Task: estimate the DFT-PBEsol result for TiVCr2N4 (Pmm2) (at 4.5 GPa) (remark: doubtful).
Answer: longest Cr–neighbour distance in the first coordination sphere 2.050 Å and volumetric change -1.542 %

Q: What does DFT-PBEsol give for triclinic Cr3Se4 (chromium selenide) (P-1, no. 2) (ε_biax = -1.5% in the (001) plane)?
A: The longest Cr–neighbour distance in the first coordination sphere is 2.580 Å and the εzz (z normal to the (001) plane) is 1.304 %.

Task: estimate the DFT (r2SCAN) result for monoclinic Sc2Cr2CSi2 (C2/m, no. 12) (+1% [001] uniaxial strain).
Answer: longest Cr–neighbour distance in the first coordination sphere 1.878 Å and mean lateral strain ε_lat -0.301 %

Q: What does DFT (r2SCAN) give for orthorhombic ZrCrSi4C6 (Pmm2, no. 25) (-1% [001] uniaxial strain)?
A: The longest Cr–neighbour distance in the first coordination sphere is 1.963 Å and the mean lateral strain ε_lat is 0.313 %.

Task: estimate the DFT-PBEsol result for CrMoPt2Ni12 (Cmmm).
Answer: longest Cr–neighbour distance in the first coordination sphere 2.563 Å

Task: estimate the DFT (r2SCAN) result for orthorhombic CrMoAs2 (chromium molybdenum arsenide) (Pmc21, no. 26) (under an applied pressure of 4 GPa).
Answer: longest Cr–neighbour distance in the first coordination sphere 2.523 Å and volumetric change -2.174 %

Q: What does DFT (r2SCAN) give for orthorhombic Cr3C2 (chromium carbide) (Cmcm, no. 63) (ε_biax = +3% in the (001) plane)?
A: The longest Cr–neighbour distance in the first coordination sphere is 2.186 Å and the εzz (z normal to the (001) plane) is -2.187 %.

Q: What does DFT-PBEsol give for CrCo2 (Cm) (at 8 GPa)?
A: The longest Cr–neighbour distance in the first coordination sphere is 2.493 Å and the volumetric change is -2.656 %.

Task: estimate the r2SCAN+rVV10 result for CrFCl2 (Immm) (+1% biaxial strain in the (001) plane).
Answer: longest Cr–neighbour distance in the first coordination sphere 1.936 Å and εzz (z normal to the (001) plane) -0.966 %

Q: What does DFT (r2SCAN) give for orthorhombic Ta-Cr compound Ta11Cr (Cmmm, no. 65)?
A: The longest Cr–neighbour distance in the first coordination sphere is 2.796 Å.

Task: estimate the DFT-PBEsol result for WCrNi6 (Pmm2).
Answer: longest Cr–neighbour distance in the first coordination sphere 2.509 Å

Q: What does DFT (r2SCAN) give for orthorhombic TaNb2Cr2N5 (tantalum niobium chromium nitride) (Imm2, no. 44) (under an applied pressure of 5 GPa)?
A: The longest Cr–neighbour distance in the first coordination sphere is 2.135 Å and the volumetric change is -1.701 %.

Q: What does r2SCAN+rVV10 give for monoclinic C3H6CrN2O6 (P21/m, no. 11) (ε_biax = -2.25% in the (001) plane)?
A: The longest Cr–neighbour distance in the first coordination sphere is 1.562 Å.

Q: What does DFT (r2SCAN) give for IrCr2SbO8 (Cmmm) (+1.5% uniaxial strain along [001]) (remark: doubtful)?
A: The longest Cr–neighbour distance in the first coordination sphere is 1.993 Å and the mean lateral strain ε_lat is -0.453 %.